Within PBE+D3(BJ), a bismuth substitutional on selenium in SbSeI in Pnma (1/8 substitution) is found to have a substitutional energy of 1.40 eV.

A tin substitutional on molybdenum (site 2 of 3) in TaMoN2 in P3 (1/9 substitution) was studied in PET-OMat-S (machine-learned potential), where its substitutional energy equals 3.50 eV.

A selenium substitutional on antimony (site 2 of 4) in ordered In0.25Ga0.75Sb in R3m (1/16 substitution) was studied in PBEsol (remark: doubtful: it includes the strain energy of another functional's geometry), where its substitutional energy equals -0.16 eV.

Within PET-OMat-S (machine-learned potential), Sb substituting for Sn (next to 3 Ge and 1 Si) in Sn2SiGe3 in P3m1 (1 in 8) is found to have a substitutional energy of 0.28 eV.

Within PBE, Nb substituting for Ti in Ta3TiC4 in Pm-3m (1 in 4) is found to have a substitutional energy of 0.84 eV.

Within PBE, a lanthanum substitutional on barium (5-fold site) in Ba5Al5Pb in P-6m2 (1/15 substitution) is found to have a substitutional energy of -0.23 eV.

A selenium substitutional on arsenic in In3NAsSb in P3m1 (1/4 substitution) was studied in PBE, where its substitutional energy equals -0.50 eV.

Within PW91, a molybdenum substitutional on ruthenium in Ru2CoNiAl4 in R-3m (1/8 substitution) (remark: doubtful: it includes the strain energy of another functional's geometry) is found to have a substitutional energy of 2.27 eV.

Sb substituting for Bi (site 1 of 3) in Bi3V3N8 in Pm (1 in 6) was studied in RPBE (remark: doubtful: it includes the strain energy of another functional's geometry), where its substitutional energy equals -0.33 eV.

Within PBE, a barium substitutional on potassium in KNaTiF6 in F-43m (1/4 substitution) is found to have a substitutional energy of -1.40 eV.

Within r2SCAN, an antimony substitutional on tellurium in SnGeSTe in R3m (1/7 substitution) is found to have a substitutional energy of 0.74 eV.

Within PET-OMat-S+D3(BJ) (machine-learned potential), a strontium substitutional on barium in cubic perovskite BaSnO3 (1/8 substitution) is found to have a substitutional energy of 0.04 eV.

A lead substitutional on aluminum in AlBN2 in P3m1 (1/9 substitution) was studied in LDA (remark: doubtful: it includes the strain energy of another functional's geometry), where its substitutional energy equals 8.74 eV.

A silicon substitutional on antimony in La4BiSb in I4mm (1/5 substitution) was studied in PBE, where its substitutional energy equals 1.31 eV.

A phosphorus substitutional on silicon (site 1 of 2) in 4H-SiC in P63mc ((0001)-oriented, in-plane biaxial strain of +1%, 1 of 16 sites doped) was studied in PBEsol, where its substitutional energy equals 1.91 eV.

Na substituting for Ba in BaSr in Pm-3m (1 in 16) was studied in MACE-MPA-0 (machine-learned potential), where its substitutional energy equals 0.18 eV.

Within MACE-MPA-0 (machine-learned potential), an antimony substitutional on zirconium in Ba2ZrTiO6 in Fm-3m (1/4 substitution) is found to have a substitutional energy of 6.13 eV.

An indium substitutional on tin in SnSi2Ge3 in P3m1 (1/4 substitution) was studied in PBEsol (remark: doubtful), where its substitutional energy equals 0.15 eV.

A sulfur substitutional on nitrogen (site 3 of 8) in ordered Ge1.5Si1.5N4 in Pm (1/16 substitution) was studied in LDA, where its substitutional energy equals 3.80 eV.

A sulfur substitutional on nitrogen (site 2 of 2) in ScAl5N6 in C2/m (1/18 substitution) was studied in WC (remark: doubtful: it includes the strain energy of another functional's geometry), where its substitutional energy equals 4.66 eV.

Within r2SCAN, a chlorine substitutional on oxygen (site 4 of 4) in Ba2SrHf3O9 in Cmmm (1/18 substitution) (remark: doubtful: it includes the strain energy of another functional's geometry) is found to have a substitutional energy of 5.02 eV.

Within PBE, a carbon substitutional on nitrogen (site 3 of 8) in GeSi2N4 in Pm (1/16 substitution) (remark: doubtful: it includes the strain energy of another functional's geometry) is found to have a substitutional energy of 2.85 eV.

Within PBE, S substituting for P in Y2PCl3 in P4/mmm (1 in 4) is found to have a substitutional energy of -2.05 eV.

Within PBEsol, a bismuth substitutional on germanium (site 1 of 3) in PdPtGe in P1 (1/9 substitution) is found to have a substitutional energy of 1.43 eV.

Within SevenNet-l3i5 (machine-learned potential), As substituting for O (site 3 of 5) in SiO2 in C2 (1 in 16) is found to have a substitutional energy of 5.76 eV.

Within r2SCAN, Sn substituting for P in hexagonal Li3P in P63/mmc (under +2% of biaxial strain in the (0001) plane, 1 in 18) (remark: doubtful: it includes the strain energy of another functional's geometry) is found to have a substitutional energy of 2.63 eV.

Within SCAN, a tungsten substitutional on vanadium in VCoSb in F-43m (1/8 substitution) (remark: doubtful: it includes the strain energy of another functional's geometry) is found to have a substitutional energy of 1.36 eV.

Within r2SCAN+D3(BJ)-ATM, Bi substituting for Ge in ZrGeO4 in P4/nbm (1 in 4) is found to have a substitutional energy of 3.93 eV.

An antimony substitutional on germanium in Sn2CGe in P3m1 (1/9 substitution) was studied in PW91 (remark: doubtful: it includes the strain energy of another functional's geometry), where its substitutional energy equals 0.60 eV.

A tungsten substitutional on niobium in MgTaNbO6 in P-421m (1/4 substitution) was studied in r2SCAN (remark: doubtful), where its substitutional energy equals 2.81 eV.

N substituting for C (site 2 of 3) in Ta3NbC3 in R3m (1 in 12) was studied in PBEsol, where its substitutional energy equals -1.14 eV.

Within PBE, an indium substitutional on silicon in β-MoSi2 in P6222 (1/18 substitution) (remark: doubtful: it includes the strain energy of another functional's geometry) is found to have a substitutional energy of 2.05 eV.